DFT results

[PBE0-D3(BJ)//ωB97X-D3(BJ)] the gas-phase dissociation Si(vinyl)4 → Si(vinyl)3 + C2H3 (remark: not checked against measurements): bond dissociation energy at 0 K = 3.87 eV
[CCSD(T)//ωB97X-D3(BJ)] unimolecular decomposition of SiF2Cl(g) to SiF2(g) and Cl(g) (remark: not checked against measurements): bond dissociation energy at 0 K = 2.58 eV
[PBE0-D3(BJ)//ωB97X-D3(BJ)] gas-phase dissociation SeMeBr → SeBr + CH3 (remark: not checked against measurements): bond dissociation energy at 0 K = 2.52 eV
[PBE0-D3(BJ)//ωB97X-D3(BJ)] unimolecular decomposition of CF2ClBr(g) to CF2Br(g) and Cl(g) (remark: not checked against measurements): bond dissociation energy at 0 K = 3.34 eV
[CCSD(T)//ωB97X-D3(BJ)] the gas-phase dissociation Mo(CO)(PH3) → Mo(CO) + PH3 (remark: not checked against measurements; some of this molecule's thresholds have a large triples correction; a ground state's spin is unsure; the neutral has a lower form): bond dissociation energy at 0 K = 1.17 eV
[B2GP-PLYP-D3(BJ)//ωB97X-D3(BJ)] unimolecular decomposition of AlCl2Br(g) to AlClBr(g) and Cl(g) (remark: not checked against measurements): bond dissociation energy at 0 K = 4.85 eV
[r2SCAN-D4//ωB97X-D3(BJ)] gas-phase dissociation GaCl2(SMe) → GaCl2 + SMe (remark: not checked against measurements): bond dissociation energy at 0 K = 3.16 eV
[PBE0-D3(BJ)//ωB97X-D3(BJ)] Ta(GeH3)Cl4(g) dissociating to TaCl4(g) and GeH3(g) (remark: not checked against measurements): bond dissociation energy at 0 K = 1.81 eV
[PBE0-D3(BJ)//ωB97X-D3(BJ)] GeF3(NH2)(g) dissociating to GeF3(g) and NH2(g) (remark: not checked against measurements): bond dissociation energy at 0 K = 3.73 eV
[ωB97M-V//ωB97X-D3(BJ)] unimolecular decomposition of WF5(OH)(g) to WF4(OH)(g) and F(g) (remark: not checked against measurements): bond dissociation energy at 0 K = 4.68 eV
[B2GP-PLYP-D3(BJ)//ωB97X-D3(BJ)] gas-phase dissociation GaCpMe → GaMe + Cp (remark: not checked against measurements): bond dissociation energy at 0 K = 1.33 eV
[PBE0-D3(BJ)//ωB97X-D3(BJ)] B + AsH3 dissociation channel of the isolated B(AsH3) molecule (remark: not checked against measurements): bond dissociation energy at 0 K = 0.47 eV
[r2SCAN-D4//ωB97X-D3(BJ)] the gas-phase dissociation Hf(MeCp)(NMe2)3 → Hf(NMe2)3 + MeCp (remark: not checked against measurements): bond dissociation energy at 0 K = 4.04 eV
[B2GP-PLYP-D3(BJ)//ωB97X-D3(BJ)] the gas-phase dissociation FeF2(CO)4 → FeF2(CO)3 + CO (remark: not checked against measurements; a ground state's spin is unsure): bond dissociation energy at 0 K = 0.05 eV
[B2GP-PLYP-D3(BJ)//ωB97X-D3(BJ)] the gas-phase dissociation BCl3(NMe3) → BCl3 + NMe3 (remark: not checked against measurements): bond dissociation energy at 0 K = 1.34 eV
[PBE0-D3(BJ)//ωB97X-D3(BJ)] gas-phase dissociation Ti(NMe2)2 → Ti(NMe2) + NMe2 (remark: not checked against measurements; a ground state's spin is unsure): bond dissociation energy at 0 K = 3.43 eV